* amorphous indium gallium zinc oxide with an atomic ratio of In:Ga:Zn = 1:4:1, In atom (neighbours O at 2.05, 2.11, 2.12, 2.15 and 2.28 Å; nearest metal Ga at 3.01 Å; 2.59 Å from the defect) at an O vacancy (charge +1; the missing O was bonded to 3 In and 1 Ga; nearest metals Ga at 1.9 Å, In at 2.3 Å, In at 2.6 Å, In at 2.6 Å and Ga at 3.2 Å): HSE06 on r2SCAN geometries (remark: a learned potential made the glass; this form is never the stable one in HSE06) integrated s spin density within the atom's PAW sphere 0.005 electrons, p-electron spin moment of the atom within its PAW sphere 0.001 electrons, d-orbital spin population in the atom's PAW sphere 0.001 electrons
* amorphous indium gallium zinc oxide with an atomic ratio of In:Ga:Zn = 1:3:6, Zn atom (neighbours O at 1.88, 1.97 and 1.99 Å; nearest metal Zn at 2.84 Å; 2.11 Å from the defect) at an O vacancy (charge +1; the missing O was bonded to 4 Zn; nearest metals Zn at 1.8 Å, Zn at 2.1 Å, Zn at 2.7 Å, Zn at 2.8 Å and Ga at 3.5 Å): LAK on r2SCAN geometries (remark: a learned potential made the glass; this form is never the stable one in HSE06) integrated s spin density within the atom's PAW sphere 0.048 electrons, p-electron spin moment of the atom within its PAW sphere 0.050 electrons, d-orbital spin population in the atom's PAW sphere 0.008 electrons
* amorphous Ga-Zn oxide (Ga:Zn = 5:1), O atom (neighbours Ga at 1.78 Å (which has 3 O), Ga at 1.90 Å (5 O), Ga at 2.00 Å (5 O); 3.18 Å from the defect) at an O vacancy (charge +1; the missing O was bonded to 2 Ga and 1 Zn; nearest metals Ga at 1.9 Å, Ga at 1.9 Å, Zn at 2.6 Å, Ga at 3.1 Å and Ga at 3.3 Å): LAK on r2SCAN geometries (remark: a learned potential made the glass; this form is never the stable one in HSE06) integrated s spin density within the atom's PAW sphere 0.004 electrons, p-electron spin moment of the atom within its PAW sphere 0.061 electrons
* amorphous Ga-Zn oxide (Ga:Zn = 1:2), O atom (neighbours Zn at 1.90 Å (which has 4 O), Zn at 1.92 Å (4 O), Zn at 1.95 Å (3 O), Zn at 2.07 Å (4 O); 3.65 Å from the defect) at an O vacancy holding one H (charge 0; as H on metal; the missing O was bonded to 1 Ga and 3 Zn; nearest metals Ga at 1.8 Å, Zn at 2.1 Å, Zn at 2.2 Å, Zn at 3.0 Å and Ga at 3.3 Å): r2SCAN (remark: a learned potential made the glass; this form is never the stable one in HSE06) integrated s spin density within the atom's PAW sphere 0.004 electrons, p-electron spin moment of the atom within its PAW sphere 0.041 electrons
* low-density amorphous InGaZnO4 (5.53 g/cm³), O atom (neighbours Zn at 1.91 Å (which has 4 O), Zn at 1.91 Å (4 O), In at 2.06 Å (4 O); H at 2.27 Å; 2.27 Å from the defect) at interstitial H (charge 0; as H on metal; nearest metals Zn at 1.7 Å, In at 2.4 Å, Zn at 2.7 Å, Zn at 3.0 Å and Zn at 3.8 Å): HSE06 on r2SCAN geometries (remark: a learned potential made the glass; the structure isn't a minimum in HSE06; this form is never the stable one in HSE06) integrated s spin density within the atom's PAW sphere 0.006 electrons, p-electron spin moment of the atom within its PAW sphere 0.086 electrons
* amorphous Ga2O3, Ga atom (neighbours O at 1.83, 1.91, 1.91, 1.92 and 2.15 Å; nearest metal Ga at 2.96 Å; 4.05 Å from the defect) at an O vacancy (charge +1; the missing O was bonded to 3 Ga; nearest metals Ga at 1.7 Å, Ga at 2.0 Å, Ga at 2.3 Å, Ga at 3.1 Å and Ga at 3.2 Å): r2SCAN (remark: a learned potential made the glass; this form is never the stable one in HSE06) integrated s spin density within the atom's PAW sphere 0.002 electrons, p-electron spin moment of the atom within its PAW sphere 0.002 electrons, d-orbital spin population in the atom's PAW sphere 0.001 electrons
* amorphous In-Ga-Zn oxide (In:Ga:Zn = 1:2:1), Ga atom (neighbours O at 1.80, 1.83, 1.87 and 1.96 Å; nearest metal Ga at 2.96 Å; 2.59 Å from the defect) at interstitial H (charge 0; as H on metal; nearest metals Zn at 1.6 Å, Ga at 2.6 Å, Zn at 3.2 Å, Ga at 3.4 Å and In at 3.4 Å): r2SCAN (remark: a learned potential made the glass; the structure isn't a minimum in HSE06; this form is never the stable one in HSE06) integrated s spin density within the atom's PAW sphere -0.001 electrons, p-electron spin moment of the atom within its PAW sphere -0.002 electrons, d-orbital spin population in the atom's PAW sphere 0.000 electrons
* amorphous In-Ga oxide (In:Ga = 1:1), In atom (neighbours O at 2.04, 2.07 and 2.20 Å; nearest metal Ga at 3.03 Å; 1.58 Å from the defect) with the most spin in its sphere at an O vacancy holding one H (charge 0; as H on metal; the missing O was bonded to 1 In and 2 Ga; nearest metals In at 1.6 Å, Ga at 2.0 Å, Ga at 2.7 Å, Ga at 3.5 Å and In at 3.7 Å): LAK on r2SCAN geometries (remark: a learned potential made the glass; this form is never the stable one in HSE06) integrated s spin density within the atom's PAW sphere 0.166 electrons, p-electron spin moment of the atom within its PAW sphere 0.121 electrons, d-orbital spin population in the atom's PAW sphere -0.009 electrons
* amorphous Ga-Zn oxide (Ga:Zn = 1:1), Ga atom (neighbours O at 1.84, 1.85, 1.86 and 1.95 Å; nearest metal Zn at 2.76 Å; 4.65 Å from the defect) at an O vacancy (charge +1; the missing O was bonded to 1 Ga and 2 Zn; nearest metals Zn at 1.6 Å, Zn at 2.0 Å, Ga at 2.8 Å, Ga at 3.2 Å and Ga at 3.4 Å): LAK on r2SCAN geometries (remark: a learned potential made the glass; this form is never the stable one in HSE06) integrated s spin density within the atom's PAW sphere 0.002 electrons, p-electron spin moment of the atom within its PAW sphere 0.001 electrons, d-orbital spin population in the atom's PAW sphere 0.000 electrons
* amorphous indium gallium zinc oxide with an atomic ratio of In:Ga:Zn = 1:3:2, Ga atom (neighbours O at 1.82, 1.85, 1.94 and 1.94 Å; nearest metal Zn at 2.94 Å; 7.2 Å from the defect) at an O vacancy (charge +1; the missing O was bonded to 2 Ga and 1 Zn; nearest metals Zn at 2.0 Å, Ga at 2.3 Å, Ga at 2.4 Å, Ga at 3.0 Å and In at 3.4 Å): HSE06 on r2SCAN geometries (remark: a learned potential made the glass; this form is never the stable one in HSE06) integrated s spin density within the atom's PAW sphere 0.002 electrons, p-electron spin moment of the atom within its PAW sphere 0.002 electrons, d-orbital spin population in the atom's PAW sphere 0.000 electrons
* amorphous indium gallium zinc oxide with an atomic ratio of In:Ga:Zn = 2:3:1, O atom (neighbours Ga at 1.81 Å (which has 4 O), Ga at 1.84 Å (4 O), In at 2.45 Å (5 O); 2.97 Å from the defect) at an O vacancy (charge +1; the missing O was bonded to 2 In and 2 Ga; nearest metals In at 2.0 Å, In at 2.4 Å, Ga at 2.4 Å, Ga at 2.7 Å and Zn at 3.1 Å): HSE06 on r2SCAN geometries (remark: a learned potential made the glass; it may ionize in a larger cell; this form is never the stable one in HSE06) integrated s spin density within the atom's PAW sphere 0.006 electrons, p-electron spin moment of the atom within its PAW sphere 0.036 electrons
* amorphous ternary oxide containing indium and gallium in a mole ratio of 2 to 1, O atom (neighbours Ga at 1.84 Å (which has 3 O), Ga at 1.85 Å (4 O), In at 2.23 Å (5 O); 2.95 Å from the defect) at an O vacancy (charge +1; the missing O was bonded to 1 In and 2 Ga; nearest metals Ga at 1.8 Å, Ga at 2.1 Å, In at 2.3 Å, In at 3.1 Å and In at 3.5 Å): LAK on r2SCAN geometries (remark: a learned potential made the glass; it may ionize in a larger cell; this form is never the stable one in HSE06) integrated s spin density within the atom's PAW sphere 0.006 electrons, p-electron spin moment of the atom within its PAW sphere 0.050 electrons
* amorphous indium gallium zinc oxide with an atomic ratio of In:Ga:Zn = 5:1:6, Zn atom (neighbours O at 1.92, 1.97 and 1.98 Å; nearest metal Zn at 2.87 Å; 1.93 Å from the defect) at an O vacancy (charge +1; the missing O was bonded to 1 In and 2 Zn; nearest metals Zn at 1.9 Å, Zn at 1.9 Å, In at 2.3 Å, Zn at 2.8 Å and Zn at 3.1 Å): r2SCAN (remark: a learned potential made the glass; it may ionize in a larger cell; this form is never the stable one in HSE06) integrated s spin density within the atom's PAW sphere 0.036 electrons, p-electron spin moment of the atom within its PAW sphere 0.036 electrons, d-orbital spin population in the atom's PAW sphere 0.008 electrons
* amorphous ternary oxide containing indium and gallium in a mole ratio of 1 to 5, Ga atom (neighbours O at 1.82, 1.84, 1.86 and 1.91 Å; nearest metal Ga at 3.05 Å; 3.73 Å from the defect) at an O vacancy (charge +1; the missing O was bonded to 1 In and 2 Ga; nearest metals Ga at 1.6 Å, Ga at 1.7 Å, In at 2.6 Å, Ga at 3.3 Å and In at 3.7 Å): HSE06 on r2SCAN geometries (remark: a learned potential made the glass; this form is never the stable one in HSE06) integrated s spin density within the atom's PAW sphere 0.003 electrons, p-electron spin moment of the atom within its PAW sphere 0.005 electrons, d-orbital spin population in the atom's PAW sphere 0.001 electrons
* amorphous In-Zn oxide (In:Zn = 1:2), Zn atom (neighbours O at 1.92, 1.94, 2.06 and 2.09 Å; H at 1.94 Å; nearest metal Zn at 2.71 Å; 1.94 Å from the defect) at interstitial H (charge 0; as H on metal; nearest metals Zn at 1.8 Å, Zn at 1.8 Å, Zn at 1.9 Å, Zn at 2.8 Å and In at 3.2 Å): LAK on r2SCAN geometries (remark: a learned potential made the glass; this form is never the stable one in HSE06) integrated s spin density within the atom's PAW sphere -0.004 electrons, p-electron spin moment of the atom within its PAW sphere -0.001 electrons, d-orbital spin population in the atom's PAW sphere 0.024 electrons
* amorphous Ga-Zn oxide (Ga:Zn = 1:5), O atom (neighbours Ga at 1.85 Å (which has 3 O), Zn at 2.01 Å (4 O), Zn at 2.06 Å (4 O), Zn at 2.08 Å (4 O); 2.84 Å from the defect) at an O vacancy (charge +1; the missing O was bonded to 2 Ga and 1 Zn; nearest metals Ga at 1.6 Å, Ga at 1.9 Å, Zn at 2.2 Å, Zn at 3.0 Å and Zn at 3.4 Å): HSE06 on r2SCAN geometries (remark: a learned potential made the glass; the structure isn't a minimum in HSE06; this form is never the stable one in HSE06) integrated s spin density within the atom's PAW sphere 0.004 electrons, p-electron spin moment of the atom within its PAW sphere 0.046 electrons
* amorphous indium gallium zinc oxide with an atomic ratio of In:Ga:Zn = 3:1:2, In atom (neighbours O at 2.03, 2.05, 2.17, 2.19 and 2.43 Å; H at 2.31 Å; nearest metal Zn at 2.91 Å; 2.31 Å from the defect) at interstitial H (charge 0; as H on metal; nearest metals Zn at 1.8 Å, In at 2.3 Å, In at 2.8 Å, Zn at 3.0 Å and Ga at 3.1 Å): LAK on r2SCAN geometries (remark: a learned potential made the glass; the structure isn't a minimum in HSE06; this form is never the stable one in HSE06) integrated s spin density within the atom's PAW sphere -0.005 electrons, p-electron spin moment of the atom within its PAW sphere -0.002 electrons, d-orbital spin population in the atom's PAW sphere 0.006 electrons
* amorphous In-Ga-Zn oxide (In:Ga:Zn = 2:1:3), In atom (neighbours O at 2.02, 2.14, 2.15, 2.20 and 2.20 Å; nearest metal Zn at 2.85 Å; 2.49 Å from the defect) at an O vacancy (charge +1; the missing O was bonded to 1 In, 1 Ga and 2 Zn; nearest metals Ga at 1.8 Å, Zn at 2.2 Å, Zn at 2.3 Å, In at 2.5 Å and Zn at 3.5 Å): LAK on r2SCAN geometries (remark: a learned potential made the glass; this form is never the stable one in HSE06) integrated s spin density within the atom's PAW sphere 0.001 electrons, p-electron spin moment of the atom within its PAW sphere 0.001 electrons, d-orbital spin population in the atom's PAW sphere 0.003 electrons
* amorphous In-Ga-Zn oxide (In:Ga:Zn = 3:1:1), O atom (neighbours Ga at 1.88 Å (which has 4 O), In at 2.15 Å (3 O), In at 2.24 Å (5 O), In at 2.52 Å (6 O); 3.09 Å from the defect) at an O vacancy (charge +1; the missing O was bonded to 2 In and 1 Zn; nearest metals In at 1.5 Å, In at 2.5 Å, Zn at 2.7 Å, Ga at 3.2 Å and In at 3.5 Å): LAK on r2SCAN geometries (remark: a learned potential made the glass; this form is never the stable one in HSE06) integrated s spin density within the atom's PAW sphere 0.005 electrons, p-electron spin moment of the atom within its PAW sphere 0.058 electrons
* amorphous indium gallium zinc oxide with an atomic ratio of In:Ga:Zn = 4:2:3, In atom (neighbours O at 2.07, 2.07, 2.10 and 2.16 Å; nearest metal In at 3.09 Å; 2.15 Å from the defect) at an O vacancy (charge +1; the missing O was bonded to 2 In and 1 Zn; nearest metals In at 2.0 Å, Zn at 2.1 Å, In at 2.2 Å, Ga at 3.5 Å and In at 3.5 Å): HSE06 on r2SCAN geometries (remark: a learned potential made the glass; it may ionize in a larger cell; this form is never the stable one in HSE06) integrated s spin density within the atom's PAW sphere 0.042 electrons, p-electron spin moment of the atom within its PAW sphere 0.020 electrons, d-orbital spin population in the atom's PAW sphere 0.007 electrons
* amorphous indium gallium zinc oxide with an atomic ratio of In:Ga:Zn = 4:1:1, In atom (neighbours O at 2.11, 2.12, 2.14, 2.26, 2.32 and 2.38 Å; H at 2.20 Å; nearest metal In at 3.24 Å; 2.2 Å from the defect) at interstitial H (charge 0; as H on metal; nearest metals In at 2.2 Å, In at 2.6 Å, Ga at 2.6 Å, In at 2.7 Å and In at 3.0 Å): r2SCAN (remark: a learned potential made the glass; the structure isn't a minimum in HSE06; this form is never the stable one in HSE06) integrated s spin density within the atom's PAW sphere -0.013 electrons, p-electron spin moment of the atom within its PAW sphere -0.004 electrons, d-orbital spin population in the atom's PAW sphere 0.011 electrons
* amorphous In-Ga-Zn oxide (In:Ga:Zn = 1:1:2), In atom (neighbours O at 2.13, 2.14, 2.30, 2.33 and 2.35 Å; nearest metal Zn at 2.92 Å; 2.11 Å from the defect) with the most spin in its sphere at an O vacancy (charge +1; the missing O was bonded to 2 In and 2 Zn; nearest metals Zn at 2.0 Å, In at 2.1 Å, In at 2.3 Å, Zn at 2.4 Å and In at 3.2 Å): HSE06 on r2SCAN geometries (remark: a learned potential made the glass; this form is never the stable one in HSE06) integrated s spin density within the atom's PAW sphere 0.091 electrons, p-electron spin moment of the atom within its PAW sphere 0.049 electrons, d-orbital spin population in the atom's PAW sphere 0.005 electrons
* amorphous ternary oxide containing indium and zinc in a mole ratio of 2 to 1, Zn atom (neighbours O at 1.93, 2.01, 2.03, 2.11 and 2.38 Å; H at 1.89 Å; nearest metal Zn at 2.76 Å; 1.89 Å from the defect) at interstitial H (charge 0; as H on metal; nearest metals Zn at 1.8 Å, Zn at 1.9 Å, Zn at 2.4 Å, In at 2.6 Å and In at 2.9 Å): r2SCAN (remark: a learned potential made the glass; the structure isn't a minimum in HSE06; this form is never the stable one in HSE06) integrated s spin density within the atom's PAW sphere -0.007 electrons, p-electron spin moment of the atom within its PAW sphere -0.001 electrons, d-orbital spin population in the atom's PAW sphere 0.053 electrons
* amorphous In-Ga oxide (In:Ga = 3:1), In atom (neighbours O at 2.10, 2.11, 2.17, 2.19 and 2.44 Å; nearest metal In at 3.23 Å; 3.72 Å from the defect) at an O vacancy (charge +1; the missing O was bonded to 4 In; nearest metals In at 2.0 Å, In at 2.2 Å, In at 2.3 Å, In at 3.0 Å and Ga at 3.2 Å): HSE06 on r2SCAN geometries (remark: a learned potential made the glass; it may ionize in a larger cell; this form is never the stable one in HSE06) integrated s spin density within the atom's PAW sphere 0.006 electrons, p-electron spin moment of the atom within its PAW sphere 0.001 electrons, d-orbital spin population in the atom's PAW sphere 0.001 electrons